DFT results

Q: What does LAK on r²SCAN geometries give for a Zn atom (bonded to 4 O at 1.95 to 2.09 Å) in amorphous oxide of Ga and Zn in the atomic ratio 1:5 (quenched sample no. 4, free of defects) (remark: such values missed their lab check; a learned potential made the glass; the sign means little, as η is near 1)?
A: The ⁶⁷Zn quadrupole coupling constant (C_Q) is 8.2 MHz.

Task: estimate the LAK on r²SCAN geometries result for a Zn atom (neighbours O at 1.95, 1.95 and 2.02 Å; H at 1.68 Å; nearest metal Zn at 3.02 Å; 1.68 Å from the defect) at an O vacancy holding two H (charge 0; as two H on metals; the missing O was bonded to 2 In and 2 Zn; nearest metals Zn at 1.9 Å, In at 2.2 Å, In at 2.5 Å, Zn at 2.7 Å and Zn at 3.6 Å) in amorphous In-Zn oxide (In:Zn = 1:5) (remark: such values missed their lab check; a learned potential made the glass; the sign means little, as η is near 1).
Answer: ⁶⁷Zn quadrupole coupling constant (C_Q) 11.5 MHz and quadrupolar asymmetry parameter ηQ 0.94

Q: What does DFT-r2SCAN give for a Zn atom (bonded to 4 O; 3.32 Å from the defect) at interstitial H (charge +1; as a hydroxyl; nearest metals Zn at 2.4 Å, Ga at 2.5 Å, Ga at 2.8 Å, Ga at 2.8 Å and Ga at 2.9 Å) in amorphous oxide of Ga and Zn in the atomic ratio 2:1 (remark: such values missed their lab check; a learned potential made the glass; includes a lasting rearrangement of the glass)?
A: The ⁶⁷Zn quadrupole coupling constant (C_Q) is -17.7 MHz and the quadrupolar asymmetry parameter ηQ is 0.74.

Task: estimate the DFT-r2SCAN result for a Zn atom (bonded to 4 O; 3.78 Å from the defect) (the higher in coupling of 2 such) at an O vacancy (charge +2; the missing O was bonded to 3 In; nearest metals In at 2.0 Å, In at 2.3 Å, Zn at 3.3 Å, In at 3.3 Å and In at 3.6 Å) in amorphous oxide of In and Zn in the atomic ratio 2:1 (remark: such values missed their lab check; a learned potential made the glass; the structure isn't a minimum in HSE06; includes a lasting rearrangement of the glass).
Answer: ⁶⁷Zn quadrupole coupling constant (C_Q) 15.7 MHz and quadrupolar asymmetry parameter ηQ 0.46

Q: What does HSE06 on r²SCAN geometries give for a Zn atom (bonded to 4 O; 3.21 Å from the defect) at an O vacancy holding one H (charge -1; as H on metal; the missing O was bonded to 1 Ga and 2 Zn; nearest metals Zn at 1.4 Å, Ga at 1.6 Å, Zn at 2.3 Å, Zn at 3.2 Å and Zn at 3.3 Å) in amorphous oxide of Ga and Zn in the atomic ratio 1:2 (remark: such values missed their lab check; a learned potential made the glass; metals trap two of the electrons, and in HSE06 such forms are almost never as stable as charge +1)?
A: The ⁶⁷Zn quadrupole coupling constant (C_Q) is 19.7 MHz.

Q: What does DFT-r2SCAN give for a Zn atom (bonded to 4 O; 3.53 Å from the defect) (the lower in coupling of 2 such) at an O vacancy holding one H (charge -1; as H on metal; the missing O was bonded to 2 Ga and 1 Zn; nearest metals Ga at 1.7 Å, Ga at 2.0 Å, Zn at 2.2 Å, Ga at 3.6 Å and Ga at 3.6 Å) in amorphous oxide of Ga and Zn in the atomic ratio 1:1 (remark: such values missed their lab check; a learned potential made the glass; metals trap two of the electrons)?
A: The ⁶⁷Zn quadrupole coupling constant (C_Q) is 9.9 MHz and the quadrupolar asymmetry parameter ηQ is 0.34.

Task: estimate the HSE06 on r²SCAN geometries result for a Zn atom (bonded to 5 O; to 4 O without the defect; 4.00 Å from the defect) at interstitial H (charge -1; as a hydroxyl; nearest metals Zn at 2.3 Å, Zn at 2.5 Å, In at 2.6 Å, In at 2.6 Å and In at 2.8 Å) in amorphous oxide of In and Zn in the atomic ratio 1:2 (remark: such values missed their lab check; a learned potential made the glass; it may ionize in a larger cell; metals trap two of the electrons, and in HSE06 such forms are almost never as stable as charge +1; includes a lasting rearrangement of the glass).
Answer: ⁶⁷Zn quadrupole coupling constant (C_Q) -14.8 MHz

Q: What does r²SCAN with semicore states give for a Zn atom (bonded to 4 O at 1.89 to 2.09 Å) in amorphous oxide of In and Zn in the atomic ratio 5:1 (quenched sample no. 6, free of defects) (remark: such values missed their lab check; a learned potential made the glass)?
A: The ⁶⁷Zn quadrupole coupling constant (C_Q) is -18.9 MHz.

Q: What does r²SCAN with semicore states give for a Zn atom (bonded to 4 O at 1.91 to 2.06 Å) in a-InGaZnO (In:Ga:Zn = 1:3:6) (quenched sample no. 8, free of defects) (remark: such values missed their lab check; a learned potential made the glass)?
A: The ⁶⁷Zn quadrupole coupling constant (C_Q) is -23.1 MHz.

Task: estimate the LAK on r²SCAN geometries result for a Zn atom (bonded to 4 O; 2.91 Å from the defect) at an O vacancy with one H 2.2 Å away (charge -1; as H on metal; the missing O was bonded to 2 In and 1 Zn; the metals nearest to the vacant site are Zn at 1.7 Å, In at 2.0 Å, In at 2.4 Å, Zn at 2.9 Å and Ga at 3.5 Å) in amorphous In-Ga-Zn oxide (In:Ga:Zn = 2:1:2) (remark: such values missed their lab check; a learned potential made the glass; metals trap two of the electrons, and in HSE06 such forms are almost never as stable as charge +1; the sign means little, as η is near 1).
Answer: ⁶⁷Zn quadrupole coupling constant (C_Q) -14.4 MHz

Q: What does LAK on r²SCAN geometries give for a Zn atom (bonded to 4 O at 1.87 to 2.11 Å) in amorphous oxide of In and Zn in the atomic ratio 1:1 (quenched sample no. 5, free of defects) (remark: such values missed their lab check; a learned potential made the glass)?
A: The ⁶⁷Zn quadrupole coupling constant (C_Q) is 31.6 MHz.

Q: What does DFT-r2SCAN give for a Zn atom (with a share of the trapped electrons; neighbours O at 1.96, 2.01 and 2.10 Å; nearest metal In at 2.75 Å; 1.94 Å from the defect) at an O vacancy with one H 4.3 Å away (charge -1; as H on metal; the missing O was bonded to 2 In and 2 Zn; the metals nearest to the vacant site are In at 1.7 Å, Zn at 1.9 Å, Zn at 2.0 Å, Zn at 2.6 Å and Zn at 3.3 Å) in a-InGaZnO (In:Ga:Zn = 1:1:2) (remark: such values missed their lab check; a learned potential made the glass; it may ionize in a larger cell; metals trap two of the electrons, and in HSE06 such forms are almost never as stable as charge +1; includes a lasting rearrangement of the glass)?
A: The ⁶⁷Zn quadrupole coupling constant (C_Q) is 13.1 MHz and the quadrupolar asymmetry parameter ηQ is 0.80.

Q: What does LAK on r²SCAN geometries give for a Zn atom (bonded to 3 O at 1.81 to 2.02 Å) in a-InGaZnO (In:Ga:Zn = 2:1:3) (quenched sample no. 5, free of defects) (remark: such values missed their lab check; a learned potential made the glass)?
A: The ⁶⁷Zn quadrupole coupling constant (C_Q) is 51.6 MHz.

Task: estimate the HSE06 on r²SCAN geometries result for a Zn atom (bonded to 4 O; 3.36 Å from the defect) at interstitial H (charge -1; as a hydroxyl; nearest metals Zn at 2.4 Å, Ga at 2.4 Å, In at 2.7 Å, Zn at 2.8 Å and Zn at 2.8 Å) in a-InGaZnO (In:Ga:Zn = 1:3:2) (remark: such values missed their lab check; a learned potential made the glass; metals trap two of the electrons, and in HSE06 such forms are almost never as stable as charge +1).
Answer: ⁶⁷Zn quadrupole coupling constant (C_Q) 16.7 MHz

Task: estimate the LAK on r²SCAN geometries result for a Zn atom (bonded to 4 O; 3.82 Å from the defect) at interstitial H (charge +1; as a hydroxyl; nearest metals Zn at 2.4 Å, Zn at 2.5 Å, In at 2.6 Å, In at 2.9 Å and Zn at 2.9 Å) in amorphous oxide of In and Zn in the atomic ratio 1:3 (remark: such values missed their lab check; a learned potential made the glass; includes a lasting rearrangement of the glass).
Answer: ⁶⁷Zn quadrupole coupling constant (C_Q) 20.7 MHz

Task: estimate the DFT-r2SCAN result for a Zn atom (bonded to 3 O; to 4 O without the defect; 2.92 Å from the defect) at an O vacancy (charge 0; the missing O was bonded to 2 Ga and 1 Zn; nearest metals Ga at 0.9 Å, Ga at 2.0 Å, Zn at 2.2 Å, Zn at 2.9 Å and Ga at 3.2 Å) in a-InGaZnO (In:Ga:Zn = 2:3:1) (remark: such values missed their lab check; a learned potential made the glass; includes a lasting rearrangement of the glass).
Answer: ⁶⁷Zn quadrupole coupling constant (C_Q) 46.4 MHz and quadrupolar asymmetry parameter ηQ 0.11

Task: estimate the LAK on r²SCAN geometries result for a Zn atom (bonded to 4 O; 4.00 Å from the defect) at an O vacancy with one H 3.5 Å away (charge -1; as H on metal; the missing O was bonded to 3 In and 1 Zn; the metals nearest to the vacant site are In at 1.9 Å, In at 2.2 Å, In at 2.2 Å, In at 2.4 Å and Zn at 2.9 Å) in a-InGaZnO (In:Ga:Zn = 4:2:3) (remark: such values missed their lab check; a learned potential made the glass; it may ionize in a larger cell; metals trap two of the electrons, and in HSE06 such forms are almost never as stable as charge +1; the sign means little, as η is near 1).
Answer: ⁶⁷Zn quadrupole coupling constant (C_Q) -18.1 MHz

Q: What does r²SCAN with semicore states give for a Zn atom (bonded to 4 O at 1.93 to 2.05 Å) in a-InGaZnO (In:Ga:Zn = 3:1:1) (quenched sample no. 7, free of defects) (remark: such values missed their lab check; a learned potential made the glass)?
A: The ⁶⁷Zn quadrupole coupling constant (C_Q) is -20.8 MHz.

Q: What does r²SCAN with semicore states give for a Zn atom (bonded to 5 O at 1.96 to 2.49 Å) in a-InGaZnO (In:Ga:Zn = 1:4:1) (quenched sample no. 3, free of defects) (remark: such values missed their lab check; a learned potential made the glass)?
A: The ⁶⁷Zn quadrupole coupling constant (C_Q) is 18.2 MHz.

Q: What does LAK on r²SCAN geometries give for a Zn atom (bonded to 4 O; 2.96 Å from the defect) at an O vacancy with one H 2.8 Å away (charge -1; as H on metal; the missing O was bonded to 1 In, 1 Ga and 2 Zn; the metals nearest to the vacant site are Ga at 1.5 Å, In at 1.8 Å, Zn at 2.7 Å, Zn at 2.9 Å and Zn at 3.0 Å) in a-InGaZnO (In:Ga:Zn = 3:1:2) (remark: such values missed their lab check; a learned potential made the glass; it may ionize in a larger cell; metals trap two of the electrons, and in HSE06 such forms are almost never as stable as charge +1)?
A: The ⁶⁷Zn quadrupole coupling constant (C_Q) is 29.4 MHz.

Q: What does DFT-r2SCAN give for a Zn atom (bonded to 4 O; 2.34 Å from the defect) at an O vacancy with one H 2.3 Å away (charge -1; as H on metal; the missing O was bonded to 1 In and 2 Ga; the metals nearest to the vacant site are Ga at 1.5 Å, Zn at 1.6 Å, Zn at 2.3 Å, Ga at 2.5 Å and Ga at 3.0 Å) in InGaZnO4 (amorphous) (remark: such values missed their lab check; a learned potential made the glass; metals trap two of the electrons, and in HSE06 such forms are almost never as stable as charge +1; the sign means little, as η is near 1)?
A: The ⁶⁷Zn quadrupole coupling constant (C_Q) is 30.1 MHz and the quadrupolar asymmetry parameter ηQ is 0.92.